Calculated properties

At the ωB97M-V//r²SCAN+rVV10 level, the reaction Sn(NMe3)2* + 4 F* → Sn vacancy + SnF4(NMe3)2(g) at a top Sn atom (originally bonded to 6 F) on SnF4 (001) (surface area of 1.65 nm² per cell) (remark: not checked against measurements; a state may be metastable) shows an E_des(etch product) of 2.80 eV.
According to CCSD(T) with measured sublimation enthalpies, the reaction Rh(EtCp)(CO)2(g) → Rh(s) + cyclo[C(CHCH3)CHCHCHCH](g) + 2 CO(g) + 1/2 H2(g) has a Δ_rH(298 K) of 1.85 eV.
According to TASK on r²SCAN+rVV10 geometries, HfS2 (P-3m1) with P on 1.04% of the S sites (3.1×10²⁰ cm⁻³) (bulk layered crystal, periodic array of neutral dopants, at the undoped r2SCAN+rVV10 lattice, no spin-orbit coupling) (remark: not checked against measurements) has a calculated undoped band-gap energy E_g0 of 1.941 eV.
At the r²SCAN + T-matrix level, a substitutional Au impurity at the In site (Au_In) in zinc-blende InP in F-43m (charge q = 0, 2S = 2) (remark: not checked against measurements; leaves out scattering by the defect's spin or reorientation; sensitive to a small gap between the defect's levels) shows a lowest resonant phonon-scattering frequency, sharp or broad, from the scattering phase shifts of 0.91 THz.
At the RPBE ΔSCF on r²SCAN+rVV10 geometries level, an F atom (bonded to Ti) of intact adsorbed TiF4 on clean Mo(110) surface (surface coverage 0.89 nm⁻²) (remark: its lab check passed, but had no case like this) shows a F 1s binding energy (referenced to the Fermi level, calibrated to one measured line) of 684.05 eV.
At the DD-RSH-CAM level, a substitutional Sn impurity at the Te site (Sn_Te) in Bi3SbTe6 in R-3m (ordered alloy, Wyckoff position 6c coordinated by 3 Bi atoms at 3.07 Å on average) (remark: a charge may not be stable; spin-orbit coupling matters here, and is left out; this method missed its lab check) shows an E(+4/0) - E_VBM of 0.11 eV and an E_CBM - E(+4/0) of 0.45 eV.
According to DFT (r2SCAN), an O atom (bonded to 3 In and 1 Zn; 3.88 Å from the defect) at an O vacancy holding one H (charge -1; as H on metal; the missing O was bonded to 3 In and 1 Zn; nearest metals In at 1.8 Å, In at 2.1 Å, Zn at 2.2 Å, In at 2.3 Å and Ga at 3.2 Å) in a-In–Ga–Zn–O with cation ratio In:Ga:Zn = 2:1:1 (remark: not checked against measurements; a learned potential made the glass; it may ionize in a larger cell; metals trap two of the electrons, and in HSE06 such forms are almost never as stable as charge +1; without the cell's charged background, about 0.2 eV higher per unit of positive charge; with the core hole its sign may differ) has an O 1s BE shift (initial state only) vs. mean O BE of the defect-free film of -0.59 eV and an initial-state O 1s core-level shift (CLS) from the same atom's binding energy in the pristine structure of 0.02 eV.
According to harmonic transition-state theory on rev-vdW-DF2, the loss of one H atom from adsorbed CHCNH to the Pt(111) surface, leaving CCNH* and H* (remark: this method missed its lab check on barriers) has a log10(k_f/s⁻¹) at 200 °C of 5.5, a log10(k_f/s⁻¹) at 300 °C of 6.9, a log10(k_f/s⁻¹) at 400 °C of 7.9 and a common logarithm of the rate constant of the back reaction in s⁻¹ per site, at 300 °C and unit coverages of 6.5.
According to LAK on r²SCAN geometries, an O atom (bonded to 3 Ga and 1 Zn; 3.04 Å from the defect) at an O vacancy with one H 3.5 Å away (charge -1; as H on metal; the missing O was bonded to 1 In and 3 Zn; the metals nearest to the vacant site are In at 1.6 Å, In at 1.8 Å, Zn at 2.0 Å, Zn at 3.6 Å and In at 3.9 Å) in amorphous InGaZnO4 (cooled at 270 K/ps) (remark: such values missed their lab check; a learned potential made the glass; metals trap two of the electrons, and in HSE06 such forms are almost never as stable as charge +1; includes a lasting rearrangement of the glass) has a C_Q(¹⁷O) of -3.25 MHz.
According to PBEsol on rescaled r²SCAN geometries, a free-standing [0001] nanowire (d = 0.98 nm) of Al3Ir in P63/mmc (38 atoms per unit cell, composition Al28Ir10) (remark: partly reconstructed from the ideal cut; run without spin, though it may be magnetic) has a g(E_F), electronic density of states per atom at the Fermi level of 0.574 states/(eV atom).
At the rev-vdW-DF2 level, Si3H8* dissociation to SiH3SiHSiH3* + H* over Si-precovered, Si-terminated tetragonal WSi2(112) (14.5 adatoms/nm²) (in-plane cell area 1.24 nm²) (remark: the surface itself rearranges; the layer rearranges into a lower form than its reference; the search may have missed a lower arrangement of the layer) shows a d(Si–H) at the transition state for the bond being cleaved of 1.68 Å, a magnitude of the imaginary frequency at the transition state in the rigid-slab approximation of 131 1/cm, a Q_ads^TS (Bader, net) of -0.23 e and a ΔE_ZPE‡ for the forward reaction of -0.07 eV.
According to DFT-PBEsol, O diffusion along the Σ9 (114)[1-10] STGB in bcc Nb (remark: the same calculation in r2SCAN missed its lab check) has an E_seg relative to the most stable bulk Nb site (negative = bound) of 0.01 eV.
At the DFT (r2SCAN) level, a substitutional Mn impurity at the Zn site (Mn_Zn) in wurtzite ZnO in P63mc (charge state +1, 4 unpaired electrons) shows a shortest Mn–O distance around Mn (×2) of 1.90 Å, a k_stretch(Mn–O) for the 2 nearest O atoms of 6.7 eV/Å², a manganese–oxygen separation for the 3rd to 4th closest neighbouring oxygen atoms of 1.93 Å and a Mn–O stretching force constant for the 3rd to 4th nearest O atoms of 5.0 eV/Å².
According to ωB97M-V//ωB97X-D3(BJ), the gas-phase reaction SiH2(N(CH3)2)(OH) + H2O = SiH(N(CH3)2)(OH)2 + H2 (remark: this method missed its lab check on activation energies) has a ΔH‡ (298 K, singlet path, vs. separated reactants) of 113.5 kJ mol⁻¹.
According to DFT-PBEsol, the band of the Si-N stretch of NH2 bonded to Si (mixed with the motion of the slab's own bonds; 3 modes per cell) at the reacting site after the step N-H* + SiMe3(NMe2) → N-SiMe2(NMe2)* + CH4 on β-Si3N4(0001) with 6.0 NH2 and 6.0 NH per nm² (1.5 nm² cell) (remark: not checked against measurements; the product may have lower forms) has an out-of-plane IR intensity per cell of 29 km/mol.
At the LAK on r²SCAN geometries level, an O atom (bonded to 2 Ga at 1.78 to 1.81 Å) in amorphous ternary oxide containing gallium and zinc in a mole ratio of 2 to 1 (quenched sample no. 4, free of defects) (remark: such values missed their lab check; a learned potential made the glass) shows a C_Q(¹⁷O) of -4.31 MHz.
According to r²SCAN+rVV10, layered hexagonal (held flat) Zn0.67Mg0.33O with Ce on 2.08% of the cation sites and compensating vacancies on 2.08% of the cation sites (stress-free, one quasi-random Zn30Mg16CeO48 cell) has a mean Bader charge on Zn atoms of 1.30 e, a mean Bader charge on Mg atoms of 1.74 e, a mean Bader charge on Ce atoms of 2.27 e and a mean Bader charge on O atoms of -1.44 e.
According to PBEsol on r²SCAN+rVV10 geometries, a free-standing (010) film of 6 cation layers cut from polar orthorhombic (Pca21) HfO2 (polar axis c, 2×1 cell, bare, doped with 2 Gd for Hf and 1 O vacancy per 53 Å² cell, dopants in the outermost cation layer at the face with the higher vacuum level before doping) (remark: not checked against measurements) has a dopant solution energy (bixbyite Gd2O3 consumed, monoclinic HfO2 formed) of -0.189 eV per Gd and a change in vacuum level difference upon doping (initially higher-E_vac face minus initially lower-E_vac face) of -1.74 eV.
According to r²SCAN ΔSCF, an In atom (with a share of the trapped electrons; neighbours O at 2.09, 2.17, 2.17 and 2.17 Å; nearest metal In at 2.87 Å; 2.67 Å from the defect) at interstitial H (charge -1; as a hydroxyl; nearest metals Zn at 2.5 Å, Zn at 2.6 Å, In at 2.7 Å, In at 2.7 Å and In at 2.8 Å) in amorphous In-Zn oxide (In:Zn = 5:1) (remark: not checked against measurements; a learned potential made the glass; it may ionize in a larger cell; metals trap two of the electrons, and in HSE06 such forms are almost never as stable as charge +1; without the cell's charged background, about 0.2 eV higher per unit of positive charge) has an indium 3d core-level binding energy minus its mean value in the film without defects of -0.37 eV.
According to DFT (r2SCAN), Mg on Ga's site next to Si on Ga's site in zinc-blende GaAs in F-43m (charge 0, Cs symmetry, local vibrational mode: the 3rd highest of 6) has a proportion of the vibrational mode's kinetic energy localised on the silicon of the defect of 0.81, a mode kinetic energy fraction on As at 2.41 Å from the defect Si atom (higher value of 2 such neighbors) of 0.07, a fraction of the mode's kinetic energy on an As atom 2.41 Å from the defect's Si (smaller fraction of 2 such atoms) of 0.07 and a tilt of the defect Si atom's oscillation direction away from ⟨110⟩ of 1 degrees.
According to DFT (r2SCAN), V_Ge-mediated Ta_Ge diffusion in rutile GeO2 (path: the lowest for long-range travel along one line, charge -3) (remark: a rival form or path lies close; not checked against measurements) has an activation energy for migration under hydrostatic strain, volume change -1.5% of 4.380 eV, an activation energy for migration under hydrostatic strain, volume change +1.5% of 4.023 eV, a migration energy at -2% biaxial strain in the (001) plane of 4.517 eV, a migration energy at +2% biaxial strain in the (001) plane of 3.801 eV, a lowest migration barrier over all orientations with uniaxial stress along [100] giving -1% strain of 4.247 eV and a lowest migration barrier over all orientations with uniaxial stress along [100] giving +1% strain of 4.148 eV.
According to DD-r²SCAN, Ba on Hf's site next to F on O's site in monoclinic HfO2 in P21/c (on the O site with 3 Hf neighbours at a mean 2.08 Å, net spin 0 μB at charge +1 and 1 μB at charge 0) (remark: one charge is never the lowest (negative U)) has an E(+1/0) - E_VBM of 1.76 eV and an E_CBM - E(+1/0) of 4.82 eV.
According to optB88-vdW on rev-vdW-DF2 geometries, an ordered monolayer of the aminosilane C8H21NSi (O-H* + R-SiMe2(NMe2) → O-SiMe2R* + HNMe2, R = butyl) on hydroxylated α-Al2O3(1-102) with 4.1 terminal and 4.1 bridging OH per nm² (remark: this kind of calculation missed its lab check) has a surface coverage giving the lowest energy per molecule, out of 2.05 and 2.74 of 2.05 molecules/nm².
At the PBEsol + harmonic transition-state theory on rescaled r²SCAN geometries and vibrations level, C_i migration in Ti2AlN in P63/mmc (stable site: C in place of N, N pushed out, fastest path inside the (001) plane, 1 bar partial pressure of both CH4 and H2, dilute, no compound forming) (remark: not checked against measurements; the lowest interstitial has a host atom off its site, which may take a high barrier to reach; in the undisturbed crystal it would dissolve less, bind to vacancies more strongly and perhaps move faster; reaching this path from the most stable site may cost more) shows a common logarithm of the permeability coefficient in atoms per metre per second at 100 °C of -17.5 and a common logarithm of the permeability coefficient in atoms per metre per second at 400 °C of 2.6.
According to DFT (r2SCAN), an extra Rh atom in amorphous SiO2 with one OH group to six Si (charge 0, mean over cells) (remark: the glass is a bond-switching model) has a Bader charge of Rh at the highest-energy point of the migration path of 0.55 e, a total magnetic moment at the transition state of migration of 1 Bohr magnetons, a d_min(Rh–X), X = any atom, migration saddle point of 1.53 Å and a network deformation energy of the glass in the activated state of the diffusion hop of 4.93 eV.
At the LAK on r²SCAN geometries level, an O atom (bonded to 2 In and 1 Ga; 2.13 Å from the defect) at an O vacancy with one H 4.3 Å away (charge +1; as H on metal; the missing O was bonded to 1 In and 2 Ga; the metals nearest to the vacant site are Ga at 1.9 Å, In at 2.0 Å, Ga at 2.3 Å, In at 2.9 Å and Ga at 3.5 Å) in amorphous In-Ga oxide (In:Ga = 1:2) (remark: such values missed their lab check; a learned potential made the glass) shows a C_Q(¹⁷O) of 3.67 MHz.
According to PBEsol on rescaled r²SCAN geometries, an unsupported (101) film with a thickness of 1.13 nm, made of Al3Ti in I4/mmm (tI8 D0₂₂ lattice, 13-layer slab cut 0.87 Å above the next Al layer, Al termination top and bottom, at 300 K, current parallel to [010]) (remark: not checked against measurements) has a ballistic conductance divided by width (G_b/W) of 5.97 G₀/nm, a specific ballistic conductance G_b/A of 0.408 ×10¹⁵ S/m², a ballistic conductance per unit area relative to bulk of 0.743 and a CRTA conductivity divided by the bulk value at identical τ of 0.598.
According to DFT (r2SCAN), the oxygen vacancy with 2 added hydrogen atoms near the interface of Al2O3 on Ga-terminated GaAs(001) (0.1 Å into the amorphous Al2O3 from interface 1, the upper cation-terminated (001) face of GaAs against Al2O3) (remark: one site in one model; a metastable level in HSE06; includes a wider rearrangement of the stack; the same calculation in HSE06 missed its lab check) has a trap energy E_T − E_V for the -1/-2 transition, with respect to the GaAs valence band of 0.62 eV.
According to DFT (r2SCAN), an extra Ta atom in amorphous Ni60Nb40 (relaxed from the largest voids, mean over sites) (remark: this method missed its lab check; a learned potential made the glass; single hops understate the barrier to diffusion) has a single-hop diffusion barrier, easiest hop of 1.63 eV.
According to RPBE on rescaled rev-vdW-DF2 geometries, substitutional H at the Ti site 0.4 Å below the Si/Ti-terminated TiSi(210) surface (axes b < c < a, H sits at the side of the vacancy, whose formation is included) (remark: the same calculation in rev-vdW-DF2 missed its lab check on pure metals) has a substitutional energy of H in place of Ti (H from ½ H2 gas, Ti to bulk Ti) of 2.10 eV and a segregation energy relative to the equivalent site 5.1 Å below the surface (negative if this site is favored) of -1.16 eV.
At the r²SCAN+rVV10 level, the reaction 1/2 Cl2(g) → Cl(surface) on Cl/Si(111), coverage 11.7 Cl nm⁻², adsorbed on the clean 2×2 adatom/rest-atom reconstruction (surface area of 1.53 nm² per cell) (remark: this method missed its lab check on metals; a rebuilt layer, which a real surface needn't reach) shows a mean reaction energy between zero coverage and this coverage of -2.38 eV and a mean energy of reaction for raising the coverage from 10.4 per nm² to this value of -1.34 eV.
At the DFT (r2SCAN) level, a Zn atom (bonded to 4 O; 3.50 Å from the defect) at an O vacancy holding one H (charge -1; as H on metal; the missing O was bonded to 2 Ga and 1 Zn; nearest metals Ga at 1.2 Å, Ga at 1.8 Å, Zn at 2.1 Å, Ga at 3.4 Å and Ga at 3.7 Å) in amorphous Ga-Zn oxide (Ga:Zn = 1:1) (remark: such values missed their lab check; a learned potential made the glass; metals trap two of the electrons) shows a ⁶⁷Zn quadrupole coupling C_Q (eQV_zz/h) of 18.7 MHz and an EFG tensor asymmetry of 0.32.